crystal  space group  case  method  remark  result
orthorhombic Ni₃AgCu₂Sn₂  No. 65  +1.6% biaxial strain in the (100) plane  DFT (LDA)  -  density of states within about 0.4 eV of the Fermi level 0.519 states/eV per atom
Pt2Pd2GeSi  Cm  -  DFT (r2SCAN)  -  density of states within about 0.4 eV of the Fermi level 0.316 states/eV per atom
trigonal YSc₅N₆  No. 164  -  revTPSS  -  density of states within about 0.4 eV of the Fermi level 0.038 states/eV per atom
tetragonal Fe₂PdZn  No. 123  -  rVV10  not the ground state; doubtful: the average over energy may be far from the value at the Fermi level itself, and can even change the other way  density of states within about 0.4 eV of the Fermi level 1.344 states/eV per atom
tetragonal NiCu₈Sb₃  No. 119  -  DFT-PBEsol  -  density of states within about 0.4 eV of the Fermi level 0.373 states/eV per atom
trigonal CuGaO₂  No. 156  +1% biaxial strain in the (0001) plane  LDA+U  -  density of states within about 0.4 eV of the Fermi level 0.286 states/eV per atom; spin polarisation near the Fermi level -30.44 %; largest spin moment on one atom 0.303 μB
hexagonal La₂Ru₆SiGe₃  No. 187  -  DFT-PBEsol  -  density of states within about 0.4 eV of the Fermi level 0.883 states/eV per atom
tetragonal LuMn₄Al₈  No. 139  +3.6% shear strain between [110] and [001]  DFT-PBEsol  -  density of states within about 0.4 eV of the Fermi level 0.666 states/eV per atom; energy relative to the unstrained cell 4.879 meV/atom; shear stress 3.078 GPa
orthorhombic ScBa₂Au₃O₇  No. 47  at 8 GPa  DFT (r2SCAN)  -  density of states within about 0.4 eV of the Fermi level 0.127 states/eV per atom
Nb5MoN6  P-6m2  +1.6% biaxial strain in the (0001) plane  rSCAN  -  density of states within about 0.4 eV of the Fermi level 0.172 states/eV per atom; energy relative to the unstrained cell 12.48 meV/atom; mean in-plane stress, positive in tension 11.22 GPa
orthorhombic V₂RuCoSi₂  No. 31  -  DFT (r2SCAN)  -  density of states within about 0.4 eV of the Fermi level 0.769 states/eV per atom
monoclinic TiTaSi₄  No. 12  +1% biaxial strain in the (001) plane  WC  -  density of states within about 0.4 eV of the Fermi level 0.415 states/eV per atom